Simulation summary

Task: estimate the optB88-vdW//rev-vdW-DF2 result for an adlayer of atomic Cl on Si-terminated TaSi2(10-12) (1.53 nm² cell) (remark: not checked against measurements; the surface itself rearranges; at best metastable in rev-vdW-DF2).
Answer: E_form per adsorbate (mean, 9.2 nm⁻², Cl2(g) reference) -1.96 eV

Q: What does RPBE//rev-vdW-DF2 give for SiF/NbSi2(10-12) adlayer system with Si termination (1.53 nm² cell) (remark: not checked against measurements)?
A: The adlayer energy of formation normalized per adsorbate, 0.7 adsorbates per nm², reference gases HF, SiH4 and H2 is -1.48 eV, the adlayer energy of formation normalized per adsorbate, 2.0 adsorbates per nm², reference gases HF, SiH4 and H2 is -1.46 eV, the adlayer energy of formation normalized per adsorbate, 3.9 adsorbates per nm², reference gases HF, SiH4 and H2 is -1.41 eV, the adlayer energy of formation normalized per adsorbate, 7.8 adsorbates per nm², reference gases HF, SiH4 and H2 is -1.14 eV and the adlayer energy of formation normalized per adsorbate, 9.8 adsorbates per nm², reference gases HF, SiH4 and H2 is -0.94 eV.

Task: estimate the RPBE//rev-vdW-DF2 result for O adatom layer on the (111) face of platinum (1.29 nm² cell).
Answer: E_form per adsorbate (mean, 0.8 nm⁻², O2(g) reference) -0.82 eV, E_form per adsorbate (mean, 2.3 nm⁻², O2(g) reference) -0.79 eV, E_form per adsorbate (mean, 4.7 nm⁻², O2(g) reference) -0.65 eV, E_form per adsorbate (mean, 7.0 nm⁻², O2(g) reference) -0.49 eV, E_form per adsorbate (mean, 9.3 nm⁻², O2(g) reference) -0.30 eV and E_form per adsorbate (mean, 14.8 nm⁻², O2(g) reference) 0.27 eV

Task: estimate the r2SCAN+rVV10//rev-vdW-DF2 result for an adlayer of TiCp on Si-terminated C54-TiSi2(111) (1.82 nm² cell) (remark: not checked against measurements; may be too high, as it was run without spin).
Answer: average formation energy per adsorbate at a coverage of 0.6 nm⁻², relative to bulk Ti and gas-phase CH4 and H2 3.67 eV, average formation energy per adsorbate at a coverage of 1.1 nm⁻², relative to bulk Ti and gas-phase CH4 and H2 3.66 eV, average formation energy per adsorbate at a coverage of 1.7 nm⁻², relative to bulk Ti and gas-phase CH4 and H2 3.66 eV, average formation energy per adsorbate at a coverage of 2.2 nm⁻², relative to bulk Ti and gas-phase CH4 and H2 3.66 eV, average formation energy per adsorbate at a coverage of 2.8 nm⁻², relative to bulk Ti and gas-phase CH4 and H2 3.88 eV and average formation energy per adsorbate at a coverage of 3.3 nm⁻², relative to bulk Ti and gas-phase CH4 and H2 4.08 eV

Task: estimate the rev-vdW-DF2 result for an adlayer of acac on Mo(321) (1.11 nm² cell, acac: acetylacetonate) (remark: not checked against measurements).
Answer: adlayer energy of formation normalized per adsorbate, 0.9 adsorbates per nm², reference gases CH4, H2O and H2 1.90 eV, adlayer energy of formation normalized per adsorbate, 1.8 adsorbates per nm², reference gases CH4, H2O and H2 1.87 eV, adlayer energy of formation normalized per adsorbate, 2.7 adsorbates per nm², reference gases CH4, H2O and H2 2.18 eV and adlayer energy of formation normalized per adsorbate, 3.6 adsorbates per nm², reference gases CH4, H2O and H2 2.51 eV

Task: estimate the optB88-vdW//rev-vdW-DF2 result for Co/Co(0001) (0.85 nm² cell) (remark: not checked against measurements).
Answer: ΔEf per adsorbate at 1.2 nm^-2 vs. Co(s), mean 0.98 eV and ΔEf per adsorbate at 18.8 nm^-2 vs. Co(s), mean 0.02 eV

Task: estimate the optB88-vdW//rev-vdW-DF2 result for an adlayer of atomic O on Al-terminated Al3Ta(110) (1.4 nm² cell) (remark: not checked against measurements; the surface itself rearranges; at best metastable in rev-vdW-DF2; may be far too high, as forms that rebuild the surface were set aside).
Answer: E_form per adsorbate (mean, 22.2 nm⁻², O2(g) reference) -4.32 eV

Q: What does RPBE//rev-vdW-DF2 give for a cyclopentadienyl (Cp) adlayer on Al/Rh-terminated RhAl(110) (1.77 nm² cell) (remark: not checked against measurements)?
A: The integral formation energy per adsorbate at 4.0 nm⁻², CH4(g)/H2(g) references is 7.15 eV.